{"compound": "CuHfSi4Zr(170) surface", "space_group": "Cmcm", "method": "r2SCAN", "γ_surf [J/m^2]": 1.7}
{"compound": "ordered Mg0.75Zn0.25Te(221) surface", "space_group": "P-43m", "method": "r2SCAN", "γ_surf [J/m^2]": 0.5}